First-principles data

a free-standing (010) film of 2 cation layers cut from polar orthorhombic (Pca21) ZrO2, polar axis c, bare
functional: r2SCAN+rVV10
remark: not checked against measurements; it may have no barrier to the lower form; only metastable; the k-mesh can miss a band edge
bulk-referenced electron affinity (average of the two surfaces): 2.79 eV

ferroelectric lithium niobate, Cu atom occupying a Nb lattice site
functional: r2SCAN meta-GGA
nearest-neighbour distance d$_{NN}$ of Cu (neighbour: O), charge -4: 2.02 Å
distance of the Cu atom from the lattice site, charge -4: 0.02 Å

C2_ads on iridium (100)
functional: rev-vdW-DF2
nearest surface Ir distance from adsorbate C: 1.97 Å
r(C–C) within the adsorbate: 1.39 Å

a C vacancy with added H near the interface of SiO2 on the polar faces of 4H-SiC, 3.8 Å into the 4H-SiC from interface 1, the Si face, (0001), of 4H-SiC against SiO2
functional: HSE06 hybrid DFT
remark: one site in one model; a metastable level; this method missed its lab check
+3/+2 CTL referenced to the 4H-SiC VBM: 0.65 eV
+2/+1 CTL referenced to the 4H-SiC VBM: 0.56 eV

α-cristobalite SiO2(101) with 4.9 single silanols per nm², band of the bend of OH bonded to Hf and Si (one mode per cell) at the reacting site after the step O-H* + HfCp(NMe2)3 → O-Hf(NMe2)3* + CpH, 1.6 nm² cell
functional: DFT (PBEsol)
remark: such values missed their lab check in r2SCAN+rVV10; the product may have lower forms
ω$_{harm}$: 875 cm^-1

elementary step SiH$_3$CH$_3$* → SiH$_2$CH$_3$* + H* on the Si termination of tetragonal WSi$_2$(112) at 12.9 nm⁻² O precoverage, 1.24 nm² cell
functional: harmonic transition-state theory on optB88-vdW//rev-vdW-DF2
remark: the same calculation in rev-vdW-DF2 missed its lab check on clean surfaces' barriers; the surface itself rearranges; may include a further rebuilding of the surface
200 °C forward rate constant, log10(k/s⁻¹): 0.0
300 °C forward rate constant, log10(k/s⁻¹): 2.1
400 °C forward rate constant, log10(k/s⁻¹): 3.6
log10 of the reverse reaction rate per site in s⁻¹ at unit coverages and 300 °C: 1.8
log10 of the reactive uptake coefficient at 300 °C, excluding site blocking by the layer: -8.0

amorphous Ga$_2$O$_3$, O atom (bonded to 3 Ga at 1.84 to 1.88 Å), defect-free, quenched sample 7
functional: HSE06 on r2SCAN geometries
remark: such values missed their lab check; a learned potential made the glass
oxygen-17 quadrupolar coupling C_Q: 5.90 MHz

single In adatom at a close-packed step of fcc Co(100)
functional: RPBE
remark: the same calculation in r2SCAN+rVV10 missed its lab check on metal adatoms
adsorption energy at the step foot, relative to the free atom (negative = bound): -2.877 eV

bare ruthenium (0001) substrate, band of the antisymmetric C-H stretch of CH3 bonded to In (4 modes per cell) at the reacting site after the step InMe3 → InMe2* + Me*, 1.0 nm² cell
functional: rev-vdW-DF2
remark: the product may have lower forms
avg. bond length (stretching bonds): 1.100 Å

O-deficient site (V_O) with 2 F added, close to the a-HfO$_2$/a-InGaZnO$_4$ interface, 2.0 Å into the amorphous InGaZnO4 from interface 2
functional: TASK
remark: one site in one model; the glass itself may hold the carrier; the defect moves or rebonds away from this site; involves a charge at which the stack's own anions bond to each other; the same calculation in HSE06 missed its lab check
ε(+2/0) − E$_{VBM}$, a-InGaZnO$_4$: 0.91 eV

organosilicate glass (SiCOH) with one methyl group to three Si (modelled as Si30C10O55H30), reaction Si-O + CH3OH → Si-OCH3 + H-O of one molecule with one Si-O bond, at one 1.64 Å bond picked as typical, with the attacked Si bonded to 3 O and 1 C, and the leaving O to 2 Si at an angle of 132° to the bond, at the transition state
functional: r2SCAN+rVV10
remark: the glass is a bond-switching model
imaginary wavenumber ν̃‡ with the spectator glass atoms fixed: 824 cm^-1
r(Si_attacked–O_leaving): 1.95 Å
Si(attacked)–O(molecule) distance: 1.80 Å
d(O_molecule–H_transferred): 1.14 Å
distance between the leaving O and the transferred H: 1.27 Å

inward diffusion of Si at the Al-terminated θ-CuAl2(001) surface, 1.4 Si atoms/nm², from its most stable site on the surface to that 2.15 to 5 Å deep
functional: r2SCAN+rVV10 on rescaled rev-vdW-DF2 geometries
remark: not checked against measurements; the saddle leads to a state with a displaced host atom
ZPE-uncorrected overall barrier: 2.23 eV

amorphous HfO$_2$ with a surface fluorine density of 6.7 nm⁻², surface Hf atom (bonded to 5 O and F, and to Cl of the adsorbate; 3.4 Å below the adsorbate-free surface's top heavy atom) beside reacted Si2Cl6 (split into Cl5FSi2 (with F from the slab, on Hf) and Cl (on Hf)), coverage 0.84 per nm²
functional: HSE06 ΔSCF on r2SCAN+rVV10 geometries
remark: its lab check passed, but had no case like this; one small patch, and a learned potential made the glass; the surface is metastable, as it has a lower form; other products may be lower; less sure for a transition metal in a compound
E$_B$(Hf 4f7/2) − E$_B$(substrate Hf 4f7/2): 0.72 eV

MgO [Fm-3m], Nb on Mg's site, net spin 2 μB at charge +1 and 3 μB at charge 0
functional: r2SCAN meta-GGA
remark: such values missed their lab check
Franck–Condon shift d$_{FC}$ in charge state +1, from the geometry of charge state 0: 1.19 eV
Huang–Rhys S of the final charge state +1 after a vertical transition at the geometry of charge state 0: 15
ħΩ (charge +1, +1/0 configuration coordinate): 78 meV
Franck–Condon shift d$_{FC}$ in charge state 0, from the geometry of charge state +1: 1.23 eV
Huang–Rhys S of the final charge state 0 after a vertical transition at the geometry of charge state +1: 15
ħΩ (charge 0, +1/0 configuration coordinate): 77 meV

bilayer of a-ZrO$_2$ on top of a-Al$_2$O$_3$, O atom (bonded to 3 Zr at 2.05 to 2.11 Å; 3.4 Å from the defect's centre; 4.9 Å into the amorphous ZrO2 from the interface) at interstitial H (charge +1; 4.1 Å into the amorphous ZrO2 from the interface) in a stack
functional: r2SCAN ΔSCF on HSE06 geometries
remark: atoms' shifts narrowly missed their lab check; one small model of the interface
O 1s binding energy shift with respect to the same atom without the defect: 0.18 eV

aqueous conversion of [Cd(C3H4N2)2(H2O)4]²⁺ (octahedral, singlet, ligand bound by 2 ring N, protonated at ring N ×2) to [Cd(C3H4N2)2(H2O)5]²⁺ (pentagonal bipyramidal, singlet, ligand bound by 2 ring N, protonated at ring N ×2), balanced by liquid water; ligand, in any protonation state: imidazole
functional: r2SCAN-D4/SMD//B3LYP-D4 with no outer waters
remark: not checked against measurements
standard free energy change ΔG° at 25 °C: 9.1 kJ/mol

amorphous mixed oxide of indium, gallium and zinc in the atomic proportions 1:2:1, O atom (bonded to 1 In, 1 Ga and 1 Zn; to 1 In, 1 Ga and 2 Zn without the defect; 3.19 Å from the defect) at an O vacancy (charge +2; the missing O was bonded to 2 Ga and 1 Zn; nearest metals Ga at 1.9 Å, Zn at 2.3 Å, Ga at 2.6 Å, Zn at 3.2 Å and Zn at 3.2 Å)
functional: HSE06 on r2SCAN geometries
remark: such values missed their lab check; a learned potential made the glass
oxygen-17 quadrupolar coupling C_Q: 3.55 MHz

a-Ga-Zn-O (cation ratio Ga:Zn = 5:1), Ga atom (neighbours O at 1.85, 1.89, 1.92, 1.93 and 2.14 Å; nearest metal Ga at 2.90 Å; 6.91 Å from the defect) at an O vacancy holding one H (charge 0; as H on metal; the missing O was bonded to 2 Ga and 1 Zn; nearest metals Ga at 1.6 Å, Zn at 2.1 Å, Ga at 2.8 Å, Ga at 3.1 Å and Ga at 3.2 Å)
functional: r2SCAN meta-GGA
remark: not checked against measurements; a learned potential made the glass; this method's Ga and In couplings were 30 to 70% too small in two measured radicals; the isotropic part lacks core polarization; this form is never the stable one in HSE06
Ga-69 isotropic HFCC: 109 MHz
smallest-magnitude principal value of the ⁶⁹Ga hyperfine tensor: 106 MHz
gallium-69 principal hyperfine parameter A of intermediate magnitude: 107 MHz
principal ⁶⁹Ga hyperfine coupling constant of largest magnitude: 115 MHz

the gas-phase reaction SnMe3(Me-amd) → SnMe3 + Me-amd, Me-amd: N,N'-dimethylacetamidinato
functional: a collision-limit estimate on CCSD(T)//PBE0-D3(BJ)
remark: not checked against measurements; the program warned about an electronic state
log₁₀ of the upper-bound high-pressure-limit rate coefficient in s⁻¹ at 200 °C: -14.7
log₁₀ of the upper-bound high-pressure-limit rate coefficient in s⁻¹ at 300 °C: -8.6
log₁₀ of the upper-bound high-pressure-limit rate coefficient in s⁻¹ at 400 °C: -4.4

alpha-Al2O3 [R-3c], Cl on O's site next to Zr on Al's site, in its lowest form at each charge
functional: HSE06 hybrid DFT
remark: the spin is unsure; not checked against measurements
Ω$_{rel}$ at q = 0: 24.3 Å^3

low-density a-InGaZnO$_4$ (ρ = 5.24 g/cm³), O atom (neighbours Ga at 1.80 Å (which has 4 O), Zn at 1.96 Å (2 O), In at 2.07 Å (6 O); 2.76 Å from the defect) at an O vacancy with one H 2.4 Å away (charge -1; as H on metal; the missing O was bonded to 1 Ga and 2 Zn; the metals nearest to the vacant site are Zn at 1.5 Å, Ga at 1.6 Å, Zn at 1.6 Å, Zn at 3.5 Å and Ga at 3.6 Å)
functional: LAK ΔSCF on r2SCAN geometries
remark: not checked against measurements; a learned potential made the glass; metals trap two of the electrons, and in HSE06 such forms are almost never as stable as charge +1; without the cell's charged background, about 0.2 eV higher per unit of positive charge
O 1s core-level binding energy shift relative to the O average in the defect-free film: -0.46 eV

single Co adatom on the Cu_0.75Ir_0.25 top layer of Cu(111)
functional: r2SCAN+rVV10
remark: not checked against measurements; the added element's arrangement is assumed
adatom migration barrier for hopping in the most favourable direction: 0.497 eV

amorphous mixed oxide of indium, gallium and zinc in the atomic proportions 2:3:1, In atom (bonded to 5 O; 3.94 Å from the defect) at interstitial H (charge +1; as a hydroxyl; nearest metals Ga at 2.6 Å, Ga at 2.6 Å, In at 2.7 Å, Zn at 2.8 Å and Ga at 2.8 Å)
functional: r2SCAN meta-GGA
remark: such values missed their lab check, which had only other elements; a learned potential made the glass; includes a lasting rearrangement of the glass
quadrupole coupling constant C_Q of ¹¹⁵In: -312 MHz
quadrupole asymmetry parameter η: 0.55

α-In$_2$Se$_3$-type monolayer of In$_2$S$_2$Se (S-In-Se-In-S from the bottom), in a form with sixfold metals and the middle anion centred (AbCaB), on the polar form's lattice
functional: DFT (PBEsol)
remark: not checked against measurements
ΔE$_{tot}$ w.r.t. the polar polymorph: -57.86 meV per 5-atom cell